Crystal & System & Method & Si-N Wiberg bond order (bond to the leaving group) & Intrinsic atomic orbital charge on the central Si [e] & Intrinsic atomic orbital charge on the leaving N [e] & Si-O Wiberg bond order (new bond) \\
\hline
first intermediate in silicon nitride wet etching, modeled as aqueous Si-N hydrolysis of the Si(NH2)3-NH2 cluster with assistance from HF & 3 further explicit waters, etchant at 1 mol/L, associative path; at this point: adduct & ωB97M-V/SMD//B3LYP-D4 & 0.79 & 1.72 & -1.05 & 0.45 \\